{"compound": "Tb4FeCr3O12", "space_group": "P-1", "system": "(1-12) surface", "method": "r2SCAN+rVV10", "surface energy σ [J/m²]": 1.85}
{"compound": "CaDy2Ta2WN6", "space_group": "C222_1, no. 20", "method": "DFT-r2SCAN", "mass density [g/cm3]": 11.70}
{"compound": "cubic TiO2", "space_group": "Fm-3m, no. 225", "system": "(210) slab", "method": "DFT-r2SCAN", "remark": "perhaps lowered by a distortion", "surface energy σ [J/m²]": 0.43, "experimental value": "TiO2 (rutile, P42/mnm): mean surface energy 2.2 J/m² (calorimetry)"}
{"compound": "MgCdZn2P4", "space_group": "P2_1, no. 4", "system": "(10-2) slab", "method": "DFT-r2SCAN", "surface energy σ [J/m²]": 0.66}